Simulation summary

When the germanium–tellurium complex (Ge_Si–Te_Si) in Si (charge +2, atom: Te with 3 Si at 2.61 to 2.62 Å and 1 Ge at 2.69 Å, part of the defect) is calculated with PBEsol ΔSCF on r2SCAN geometries (remark: such values missed their lab check, which had only other elements; one k-point can split like atoms by about 0.3 eV; less sure, as charge may have moved towards the hole), the core-level Te 3d binding-energy shift (relative to Te on Si's site at charge +2) is -0.08 eV.
When the gas-phase dissociation BMe2(OMe)⁺ → BMe(OMe) + CH3⁺ is calculated with ωB97M-V//ωB97X-D3(BJ) (remark: not checked against measurements), the dissociation energy at 0 K is 4.60 eV.
We ran DFT (r2SCAN) on an O atom (bonded to 2 In, 1 Ga and 1 Zn; 2.66 Å from the defect) at interstitial H (charge +1; as a hydroxyl; nearest metals Ga at 2.4 Å, In at 2.6 Å, In at 2.6 Å, Zn at 2.7 Å and In at 2.8 Å) in non-crystalline In–Ga–Zn oxide with [In]:[Ga]:[Zn] = 3:1:2 (remark: not checked against measurements; a learned potential made the glass; without the cell's charged background, about 0.2 eV higher per unit of positive charge; with the core hole its sign may differ) and found that its initial-state O 1s binding-energy shift (relative to its element's mean in the defect-free film) is 0.18 eV and its initial-state O 1s binding-energy shift (relative to the same atom without the defect) is 0.00 eV.
We ran ωB97M-V without VV10//ωB97X-D3(BJ) on gaseous Cu(acac)(NCMe) (name: (acetonitrile)(acetylacetonato)copper) and found that its dipole moment is 6.50 D.
We ran ωB97M-V/SMD//B3LYP-D4 on the first transition state in the aqueous cleavage of the Si-N bond of Si(OH)3-NH2 (a cluster model of silicon nitride) by F⁻ (3 further explicit waters, etchant at 1 mol/L, associative path; at this point: Si-F forms) and found that its Si-N Wiberg bond order (bond to the leaving group) is 0.75, its intrinsic atomic orbital charge on the central Si is 1.87 e, its intrinsic atomic orbital charge on the leaving N is -1.02 e and its Si-F Wiberg bond order (forming bond) is 0.20.
We ran r2SCAN-D4/SMD//B3LYP-D4 with no outer waters on the aqueous conversion of [Ga(CH3N5)2(OH)2(H2O)2]⁺ (octahedral, singlet, ligand bound by 2 ring N, protonated at ring N ×2) to [Ga(CH3N5)2(OH)2]⁺ (tetrahedral, singlet, ligand bound by 2 ring N, protonated at ring N ×2) (balanced by liquid water; ligand, in any protonation state: 5-aminotetrazolate) (remark: not checked against measurements) and found that its standard Gibbs energy change at 25 °C is 3.4 kJ/mol.
When one tantalum atom on an unsupported 1H-phase NbS₂ monolayer with one sulfur vacancy on the upper side (at the global energy minimum) is calculated with rev-vdW-DF2, the height above the sheet's mid-plane is -0.60 Å, the Bader charge of Ta is 1.58 e, the Hirshfeld moment of Ta is 0.00 μB, the net spin moment is 0 μB, the shortest Ta-S distance is 2.33 Å and the shortest Ta-Nb distance is 2.77 Å.
We ran DFT (r2SCAN) on Sr₂GeN₂ (#64) (r2SCAN-relaxed structure, a < b < c) (remark: its Fermi surface is small, so slight doping could change this greatly) and found that its ballistic conductance per area (across the (111) plane) is 0.0306 ×10¹⁵ S/m².
We ran ωB97M-V/SMD//B3LYP-D4 on the H₂O₂-induced oxidation in water of the Ge–Si linkage in a GeF₃–SiH₃ cluster representing SiGe (microsolvated by 3 additional H2O, c(etchant) = 1 mol/L, oxidation in multiple steps) (remark: this method missed its lab check; another path, with a much lower barrier, may be taken instead; ωB97M-V's barriers for Ge and SiGe are far above those from measured etch rates) and found that its Gibbs energy barrier at 25 °C (largest rise from the reactants or any minimum reached first) is 67.0 kJ/mol and its log10 of the Eyring rate per bond in s⁻¹ (25 °C, 1 mol/L of etchant) is 1.1.
We ran r2SCAN on HSE06 geometries on the carbon–hydrogen complex (C_O–Hᵢ) in sapphire (Al₂O₃) (charge 0, spin 1/2, about C1 symmetry, nucleus: O with 4 Al at 1.86 to 1.99 Å, 2.72 Å from the atom with the most spin) (remark: in a test radical the isotropic part was over 25% off the all-electron value) and found that its isotropic ¹⁷O hyperfine coupling a is -14.8 MHz and its axial ¹⁷O hyperfine coupling b (A∥ = a + 2b) is -6.51 MHz.
We ran harmonic transition-state theory on r2SCAN+rVV10//rev-vdW-DF2 on the reaction RhCl(CO)₂* + AlCl₃* → AlCl₄* + Rh(CO)₂* on the Al/Rh-terminated RhAl(110) surface (remark: the same calculation in rev-vdW-DF2 missed its lab check on barriers; a lower path, on which other bonds change too, may exist; only an estimate, as no saddle converged) and found that its log10 of the forward rate constant in s⁻¹ (200 °C, per site at unit coverages) is 10.2, its log10 of the forward rate constant in s⁻¹ (300 °C, per site at unit coverages) is 10.8, its log10 of the forward rate constant in s⁻¹ (400 °C, per site at unit coverages) is 11.2 and its log10 of the backward rate constant in s⁻¹ (300 °C, per site at unit coverages) is 7.7.
When the reaction Si-C + H2O → Si-OH + H-C of one molecule with one Si-C bond in a-SiCN:H with 21 at.% H (modeled as Si₄₆N₃₂C₂₆H₂₈) (a single 1.91 Å bond, picked for its low product energy, between the attacked Si (bound to 2 N, 2 C) and the leaving C (bound to 1 H, 3 Si, angles to the bond 84°, 114°, 122°)) is calculated with r2SCAN+rVV10 (remark: barely checked against measurements; the glass is a bond-switching model; this glass's gap and easiest reactions may be those of defects; probably about 0.2 eV too low, to judge by coupled cluster on molecules), the transition-state energy (relative to the free gas and the empty glass) is 0.91 eV and the activation barrier (from the molecule's lowest state beside the bond) is 1.60 eV.
When boron at the silicon position in 3C-SiC (3C polytype, charge 0, spin 1/2, about C3v symmetry, nucleus: Si with 4 C at 1.88 to 1.91 Å, 4.9 Å from the atom with the most spin, mean of 3 alike) is calculated with hybrid DFT (HSE06) (remark: the isotropic part lacks core polarization), the principal ²⁹Si hyperfine value (smallest in size) is -2.06 MHz, the principal ²⁹Si hyperfine value (middle in size) is -2.18 MHz and the principal ²⁹Si hyperfine value (largest in size) is -9.00 MHz.
We ran r2SCAN+rVV10 on Au adatom on free-standing 1L 1H-MoS₂ with a V_Mo + 3V_S defect complex of adjacent sites, cut from the upper face (remark: not checked against measurements; a trap on the path costs more to leave; from below, a trap on the path costs more to leave; leaving the opening costs more) and found that its barrier to pass through the sheet from where it lands (from above) is 0.28 eV and its barrier to pass through the sheet from where it lands (from below) is 0.20 eV.
We ran BEEF-vdW + harmonic transition-state theory on rescaled rev-vdW-DF2 geometries and vibrations on outward diffusion of N at the W(110) surface (the most weakly bound atom of an adsorbed layer of 5.3 N atoms/nm² (3 per cell), with the others left on the surface, from its most stable site 2.15 to 4.3 Å deep to that up to 2.15 Å deep) (remark: not checked against measurements) and found that its log10 of the rate constant in s⁻¹ (200 °C) is 0.6, its log10 of the rate constant in s⁻¹ (300 °C) is 2.8 and its log10 of the rate constant in s⁻¹ (400 °C) is 4.3.
We ran HSE06 on r2SCAN geometries on a Zn atom (bonded to 4 O at 1.92 to 2.02 Å) in a-InGaZnO₄ (low density, 4.75 g/cc) (no defects, quench #5) (remark: such values missed their lab check; a learned potential made the glass) and found that its quadrupole coupling C_Q of ⁶⁷Zn is -6.2 MHz.